First-principles data

According to r2SCAN, an O atom (bonded to 2 In and 1 Zn; 2.73 Å from the defect) at an O vacancy holding one H (charge -1; as H on metal; the missing O was bonded to 2 In and 1 Ga; nearest metals Ga at 1.5 Å, In at 1.8 Å, In at 2.3 Å, Zn at 3.1 Å and Zn at 3.2 Å) in a-InGaZnO4 model prepared by cooling at 3 K/ps (remark: such values missed their lab check; a learned potential made the glass; it may ionize in a larger cell; metals trap two of the electrons, and in HSE06 such forms are almost never as stable as charge +1) has a quadrupole coupling C_Q of ¹⁷O of 5.16 MHz and a field-gradient asymmetry η of 0.16.